{"formula": "Cr2 Nb1 Se6", "sg": "C2/m, #12", "case": "neutral Se monovacancy (next to 3 Cr), supercell size: 27 atoms", "xc": "PBEsol+DMFT", "largest lasting moment of a d shell in the paramagnet [μB]": 2.981, "largest instantaneous moment of a d shell [μB]": 3.258}
{"formula": "D019 Mn₃Ge", "case": "Mg-on-Ge substitution, 1 out of 6", "xc": "PBEsol+DMFT", "largest lasting moment of a d shell in the paramagnet [μB]": 3.048, "largest instantaneous moment of a d shell [μB]": 3.335}
{"formula": "Al1 C6 Ru1 Ta8", "sg": "P-6m2, #187", "case": "Sc-on-Ta substitution (site 2 of 4), 12.5% Sc doping", "xc": "PBEsol+DMFT", "largest lasting moment of a d shell in the paramagnet [μB]": 0.085, "largest instantaneous moment of a d shell [μB]": 1.542}
{"formula": "Al1 Mn1 Ni1 Ru1", "sg": "F-43m, #216", "case": "neutral Ni monovacancy, supercell size: 32 atoms", "xc": "PBEsol+DMFT", "largest lasting moment of a d shell in the paramagnet [μB]": 3.403, "largest instantaneous moment of a d shell [μB]": 3.607}
{"formula": "Al9 Co1 Mo1 Nb1", "sg": "P312, #149", "xc": "PBEsol+DMFT", "largest lasting moment of a d shell in the paramagnet [μB]": 0.384, "largest instantaneous moment of a d shell [μB]": 1.776}
{"formula": "Ta8VCr3Fe4", "sg": "P4/mmm", "xc": "PBEsol+DMFT", "largest lasting moment of a d shell in the paramagnet [μB]": 0.421, "largest instantaneous moment of a d shell [μB]": 1.870, "mass enhancement of the quasiparticles": 1.382}
{"formula": "Ba3 Fe1 N3", "sg": "P6₃/m, #176", "case": "C-on-N substitution, 1 out of 12", "xc": "PBEsol+DMFT", "largest lasting moment of a d shell in the paramagnet [μB]": 1.959, "largest instantaneous moment of a d shell [μB]": 2.385}
{"formula": "H6 Ni1 Sr1", "sg": "R-3m, #166", "xc": "PBEsol+DMFT", "largest lasting moment of a d shell in the paramagnet [μB]": 0.019, "largest instantaneous moment of a d shell [μB]": 0.924}